DFT-r2SCAN run on YFe4Si6 (space group I-42m, tetragonal) finished: plasma energy = 0.19 eV, vF,rms = 0.99 ×10⁵ m/s, smallest principal plasma frequency = 0.18 eV, max. plasma freq. = 0.20 eV
DFT-r2SCAN run on Y5Ag2 (space group C2/c, monoclinic) finished: plasma energy = 1.40 eV, vF,rms = 1.74 ×10⁵ m/s, product of electrical resistivity ρ and carrier mean free path λ = 46.7 ×10⁻¹⁶ Ω m², smallest principal plasma frequency = 1.18 eV, max. plasma freq. = 1.74 eV, best-axis ρλ = 31.7 ×10⁻¹⁶ Ω m²
DFT-r2SCAN run on Y8Ge3AsS4 (space group R-3m) finished: plasma energy = 2.91 eV, vF,rms = 6.80 ×10⁵ m/s, product of electrical resistivity ρ and carrier mean free path λ = 40.3 ×10⁻¹⁶ Ω m², smallest principal plasma frequency = 2.85 eV, max. plasma freq. = 2.93 eV, best-axis ρλ = 39.2 ×10⁻¹⁶ Ω m²
DFT-r2SCAN run on ZrNbW (space group Imma, orthorhombic) finished: plasma energy = 4.48 eV, vF,rms = 3.79 ×10⁵ m/s, product of electrical resistivity ρ and carrier mean free path λ = 10.4 ×10⁻¹⁶ Ω m², smallest principal plasma frequency = 4.25 eV, max. plasma freq. = 4.81 eV, best-axis ρλ = 9.44 ×10⁻¹⁶ Ω m²